Computed values

Fe2NiPt in P4/mmm; SevenNet-0 (machine-learned potential); elastic constant C44: 67.91 GPa; Poisson's ratio (Hill average): 0.343; longitudinal speed of sound in a polycrystal: 3.348 km/s; transverse speed of sound in a polycrystal: 1.636 km/s; elastic Debye temperature: 234.7 K
chalcopyrite AgInS2 in I-42d, -1% uniaxial strain along [110]; HSE06; lattice constant a: 5.880 Å; lattice constant c: 11.44 Å; density: 4.818 g/cm³; mean distance to the nearest neighbour: 2.498 Å; shortest distance from S to its first shell of neighbours: 2.474 Å; longest distance from S to its first shell of neighbours: 2.575 Å [experiment: unstrained AgInS2 (chalcopyrite, I-42d): a = 5.82, c = 11.17 Å (298 K), density = 5 g/cm³ (low-temperature form)]